DFT results

A C atom (in C2H6Al; bonded to 3 H and Al) of the adsorbed product of the step O-H* + AlMe3 → O-AlMe2* + CH4 on hydroxylated monoclinic HfO2(-111), with 2.3 terminal OH and 2.3 bridging OH per nm² (coverage 0.76 per nm²) was studied in HSE06 ΔSCF on r²SCAN+rVV10 geometries (remark: its lab check passed, but had no case like this; the product may have lower forms), where its C 1s binding energy (referenced to the vacuum level of the adsorbate-free surface, calibrated to one measured line) equals 288.41 eV.

A C atom (in C4H10AlO3; bonded to 3 H and C) of the adsorbed product of the step O-AlEt2* + O3 → O-AlEt(CH2CH2-OOOH)* (earlier: AlEt3 monomer binds at O-H and loses Et as C2H6) on hydroxylated α-Al2O3(0001), with 15.3 bridging OH per nm² (coverage 0.73 per nm²) was studied in PBEsol ΔSCF on r²SCAN+rVV10 geometries (remark: its lab check passed, but had no case like this; the product may have lower forms), where its C 1s binding energy (referenced to the vacuum level of the adsorbate-free surface, calibrated to one measured line) equals 288.59 eV.

A C atom (in C2H6NSb; bonded to 3 H and N; one of 2 alike) of the adsorbed product of the step O-H* + O-Sb(NMe2)2* → (O)2Sb(NMe2)* + HNMe2 (earlier: Sb(NMe2)3 binds at O-H and loses NMe2 as HNMe2) on a-SiO2 with OH coverage of 4.1 nm⁻² (areal coverage of 0.69 per square nanometer) was studied in PBEsol ΔSCF on r²SCAN+rVV10 geometries (remark: its lab check passed, but had no case like this; one small patch, and a learned potential made the glass; the surface is metastable, as it has a lower form; the product may have lower forms; less sure, as electrons probably drifted into a level that the hole pulls down), where its C 1s binding energy (referenced to the vacuum level of the adsorbate-free surface, calibrated to one measured line) equals 291.17 eV.